Computed values

KBiSSe (P2/m, monoclinic) was studied in GGA-PBEsol, where its relative energy taking the R3m atomic ordering with 33% unlike-species pairs as zero equals 8.359 meV per atom.